[PET-MAD-S 1.6 (machine-learned potential)] NbW2RuN4 in P3m1: volume = 10 Å³ per atom
[CHGNet 0.3.0 (machine-learned potential)] CdHg2Be2O5 in R3m: volume = 13 Å³ per atom